Calculated properties

Task: estimate the r²SCAN+rVV10 result for perovskite CaTiO3:Nd,Al (6 Nd_Ca + 6 Al_Ti per 8 f.u.) (one quasi-random cell, stress-free, space group Pm) (remark: not checked against measurements).
Answer: mean bond length of Ca 2.563 Å, shortest bond of Ca 2.367 Å, effective coordination number of Ca 9.3, largest displacement of Ca from its ideal site 0.18 Å, mean bond length of Nd 2.553 Å and shortest bond of Nd 2.356 Å

Task: estimate the r²SCAN+rVV10 result for Ca-substituted wurtzite ZnO (25% cation-site substitution) ((0001) film at 0% biaxial strain, one quasi-random Zn36Ca12O48 cell).
Answer: mean bond length of Ca 2.220 Å